First-principles data

Q: What does PBE0-D3(BJ) give for the gas-phase reaction ReF4 → ReF3 + F?
A: The Re-L bond length in the reactant (L = leaving ligand, bound through F) is 1.850 Å, the total WMBO to the leaving ligand is 0.77, the relaxed bond stiffness (inverse compliance) of the bond being cleaved is 489 N/m, the Q_Bader(L), L = leaving ligand, reactant geometry is -0.62 e and the vertical bond dissociation energy, electronic energy only is 551 kJ/mol.

Q: What does PBE0-D3(BJ) give for the gas-phase reaction ReO3F → ReO3 + F?
A: The Re-L bond length in the reactant (L = leaving ligand, bound through F) is 1.833 Å, the total WMBO to the leaving ligand is 0.66, the relaxed bond stiffness (inverse compliance) of the bond being cleaved is 522 N/m, the Q_Bader(L), L = leaving ligand, reactant geometry is -0.60 e and the vertical bond dissociation energy, electronic energy only is 540 kJ/mol.